Simulation summary

We ran r2SCAN meta-GGA on Na2SrCdCl6 in Fm-3m, cubic and found that its calculated density is 2.435 g cm⁻³, its mean NN distance is 2.856 angstrom, its unit cell dimension a is 10.78 angstrom and its average Na-site bond length (12 nearest neighbors) is 3.811 angstrom. We ran GGA-PBEsol on Hf2ZrN in Immm, orthorhombic and found that its calculated density is 11.15 g cm⁻³, its mean NN distance is 2.219 angstrom, its unit cell dimension a is 3.203 angstrom, its cell parameter along the b axis is 4.576 angstrom, its lattice parameter c is 9.390 angstrom and its average Zr-site bond length (2 nearest neighbors) is 2.288 angstrom.